crystal, symmetry, system, theory, e²qQ/h for ⁶⁹Ga [MHz], net unpaired spin inside the atomic Voronoi polyhedron [electrons]
wurtzite GaN, P63mc, "Be on Ga's site next to In on Ga's site, charge 0, spin 1/2, about C1 symmetry, nucleus: Ga with 4 N at 1.91 to 1.94 Å, 1.94 Å from the atom with the most spin", r²SCAN on HSE06 geometries, 12.0, -0.006